[r²SCAN] BaLa2PtO5 [P4/mbm, no. 127]: volumetric mass density = 8.08 g/cc, decomposition energy ΔE_d (compound minus competing phases) = -41 meV atom⁻¹, cohesion energy = 6.21 eV per atom
[r²SCAN] LiCaN [Pnma]: volumetric mass density = 2.39 g/cc, decomposition energy ΔE_d (compound minus competing phases) = -38 meV atom⁻¹, cohesion energy = 3.59 eV per atom
[r²SCAN] Cu24MgAl7S32 [P-43m, no. 215]: volumetric mass density = 3.99 g/cc, decomposition energy ΔE_d (compound minus competing phases) = 20 meV atom⁻¹, cohesion energy = 3.98 eV per atom, N(E_F) = 0.74 per eV per atom
[r²SCAN+rVV10] ZnRh2Te4 [Fd-3m, no. 227]: volumetric mass density = 7.46 g/cc, decomposition energy ΔE_d (compound minus competing phases) = 52 meV atom⁻¹, cohesion energy = 3.77 eV per atom
[r²SCAN] Ba2OsO5 [Pnma], no spin: volumetric mass density = 7.57 g/cc, cohesion energy = 5.53 eV per atom, N(E_F) = 0.822 per eV per atom
[r²SCAN] Pd2BeSi [P21, no. 4]: volumetric mass density = 8.21 g/cc, decomposition energy ΔE_d (compound minus competing phases) = 13 meV atom⁻¹, cohesion energy = 4.71 eV per atom, N(E_F) = 0.21 per eV per atom
[r²SCAN] TaW2Si6 [C222, no. 21]: volumetric mass density = 9.68 g/cc, decomposition energy ΔE_d (compound minus competing phases) = 55 meV atom⁻¹, cohesion energy = 6.07 eV per atom, N(E_F) = 0.21 per eV per atom
[r²SCAN] SrFe4O7 [P-31c, no. 163]: volumetric mass density = 4.61 g/cc, decomposition energy ΔE_d (compound minus competing phases) = 15 meV atom⁻¹, cohesion energy = 5.30 eV per atom
[r²SCAN] In3AsP2 [Imm2, no. 44]: volumetric mass density = 5.00 g/cc, decomposition energy ΔE_d (compound minus competing phases) = 3 meV atom⁻¹, cohesion energy = 3.18 eV per atom
[r²SCAN+rVV10] MgBe4Se4S [R3m, no. 160]: volumetric mass density = 3.74 g/cc, decomposition energy ΔE_d (compound minus competing phases) = 52 meV atom⁻¹, cohesion energy = 4.18 eV per atom
[GGA-PBEsol] Ta2CuC [P63/mmc]: volumetric mass density = 13.42 g/cc, decomposition energy ΔE_d (compound minus competing phases) = 207 meV atom⁻¹, N(E_F) = 0.55 per eV per atom
[vdW-DF3-opt2] CsTa2RuTe2Se [P21/m, no. 11]: volumetric mass density = 7.89 g/cc, decomposition energy ΔE_d (compound minus competing phases) = 34 meV atom⁻¹, N(E_F) = 0.25 per eV per atom
[r²SCAN] HgGe22P6H6 [R-3]: volumetric mass density = 3.92 g/cc, decomposition energy ΔE_d (compound minus competing phases) = 74 meV atom⁻¹, cohesion energy = 3.37 eV per atom
[r²SCAN+U] cupric oxide [Pbcm, no. 57]: volumetric mass density = 6.52 g/cc, decomposition energy ΔE_d (compound minus competing phases) = 29 meV atom⁻¹; vs experimental value: CuO (tenorite, C2/c): density 6.509 g/cm³ (X-ray)
[r²SCAN+U] LiMoO2 [R-3m, no. 166]: volumetric mass density = 5.51 g/cc, decomposition energy ΔE_d (compound minus competing phases) = -32 meV atom⁻¹
[rev-vdW-DF2] Pb2BiAsF4 [P3m1, no. 156]: volumetric mass density = 7.43 g/cc, decomposition energy ΔE_d (compound minus competing phases) = 77 meV atom⁻¹
[r²SCAN] dysprosium cobaltite [R-3c, no. 167]: volumetric mass density = 8.89 g/cc, decomposition energy ΔE_d (compound minus competing phases) = 47 meV atom⁻¹
[r²SCAN] Sc2NbB5 [Cmcm]: volumetric mass density = 4.76 g/cc, decomposition energy ΔE_d (compound minus competing phases) = 23 meV atom⁻¹, cohesion energy = 6.56 eV per atom, N(E_F) = 0.29 per eV per atom
[r²SCAN+rVV10] potassium molybdate [C2/m, no. 12]: volumetric mass density = 3.21 g/cc, decomposition energy ΔE_d (compound minus competing phases) = -126 meV atom⁻¹, cohesion energy = 5.05 eV per atom; vs experimental value: density 3.105 g/cm³ (monoclinic, X-ray powder diffraction)
[r²SCAN] CsBa2Pd2Si15 [I41md, no. 109], without spin polarization: volumetric mass density = 4.03 g/cc, cohesion energy = 4.36 eV per atom, N(E_F) = 0.186 per eV per atom
[r²SCAN] Zn15Al4O20 [I-4, no. 82]: volumetric mass density = 5.06 g/cc, decomposition energy ΔE_d (compound minus competing phases) = 108 meV atom⁻¹, cohesion energy = 4.33 eV per atom, N(E_F) = 0.05 per eV per atom
[r²SCAN] Tc6RuPt [P-6m2, no. 187]: volumetric mass density = 12.93 g/cc, decomposition energy ΔE_d (compound minus competing phases) = 15 meV atom⁻¹, cohesion energy = 6.36 eV per atom, N(E_F) = 0.92 per eV per atom
[r²SCAN] ScZr3Ru4 [Im-3m]: volumetric mass density = 8.80 g/cc, decomposition energy ΔE_d (compound minus competing phases) = -1 meV atom⁻¹, cohesion energy = 6.52 eV per atom, N(E_F) = 0.25 per eV per atom
[r²SCAN] Fe3RuO6 [R3]: volumetric mass density = 5.97 g/cc, decomposition energy ΔE_d (compound minus competing phases) = 67 meV atom⁻¹, cohesion energy = 5.20 eV per atom
[r²SCAN] Zr5Bi3S [P63/mcm, no. 193]: volumetric mass density = 9.29 g/cc, decomposition energy ΔE_d (compound minus competing phases) = 8 meV atom⁻¹, cohesion energy = 5.01 eV per atom, N(E_F) = 0.47 per eV per atom
[r²SCAN+rVV10] HgSb2 [P-3m1]: volumetric mass density = 8.61 g/cc, decomposition energy ΔE_d (compound minus competing phases) = 41 meV atom⁻¹, cohesion energy = 2.07 eV per atom, N(E_F) = 0.32 per eV per atom
[r²SCAN+rVV10] CaHgO2 [R-3m, no. 166]: volumetric mass density = 6.68 g/cc, decomposition energy ΔE_d (compound minus competing phases) = -90 meV atom⁻¹, cohesion energy = 4.12 eV per atom
[r²SCAN] BeAlBS4 [I-4, no. 82]: volumetric mass density = 2.45 g/cc, decomposition energy ΔE_d (compound minus competing phases) = 30 meV atom⁻¹, cohesion energy = 4.56 eV per atom
[r²SCAN+rVV10] nitrosonium tetrafluoroborate [P212121, no. 19]: volumetric mass density = 2.46 g/cc, decomposition energy ΔE_d (compound minus competing phases) = -79 meV atom⁻¹, cohesion energy = 4.58 eV per atom; vs experimental value: (NO)(BF4) (orthorhombic, Pnma): density 2.185 g/cm³
[r²SCAN] Sr4GeSiB4O14 [P1, no. 1]: volumetric mass density = 4.19 g/cc, decomposition energy ΔE_d (compound minus competing phases) = 24 meV atom⁻¹, cohesion energy = 6.23 eV per atom
[r²SCAN] Tb8P2S7 [P-31m]: volumetric mass density = 6.63 g/cc, decomposition energy ΔE_d (compound minus competing phases) = 2 meV atom⁻¹, N(E_F) = 0.28 per eV per atom
[r²SCAN] CaMg2Rh [Pnma]: volumetric mass density = 3.65 g/cc, decomposition energy ΔE_d (compound minus competing phases) = -31 meV atom⁻¹, cohesion energy = 3.12 eV per atom, N(E_F) = 0.45 per eV per atom